Calculated properties

- bare Mo(110) substrate, ordered monolayer of the phosphonic acid C6H7O3P (R-PO(OH)2 → RPO3H* + ½ H2, R = phenyl), 3.58 molecules per nm², 1 per cell: rev-vdW-DF2 (remark: this kind of calculation missed its lab check; such changes were mostly too negative) ΔΦ -1.90 eV
- bare Cu(111) substrate, ordered monolayer of the thiol C11H24S (R-SH → RS* + ½ H2, R = undecyl), 5.21 molecules per nm², 2 per cell: optB88-vdW on rev-vdW-DF2 geometries (remark: this kind of calculation missed its lab check; without the metal adatoms that real thiolates bind; such changes were mostly too negative; noisy by about 0.05 eV) ΔΦ -1.41 eV
- clean (-111) surface of monoclinic HfO2, ordered monolayer of the carboxylic acid C5H10O2 (R-COOH → RCOO* + H*, R = butyl, H* on a surface anion), 4.58 molecules per nm², 2 per cell: rev-vdW-DF2 (remark: this kind of calculation missed its lab check; such changes were mostly too negative) ΔWF upon coating (vacuum-level offset, band bending not included) -1.56 eV
- bare W(110), ordered monolayer of the alcohol C12H26O (R-OH → RO* + ½ H2, R = dodecyl), 4.04 molecules per nm², 2 per cell: optB88-vdW on rev-vdW-DF2 geometries (remark: this kind of calculation missed its lab check; such changes were mostly too negative; noisy by about 0.05 eV) ΔΦ -2.28 eV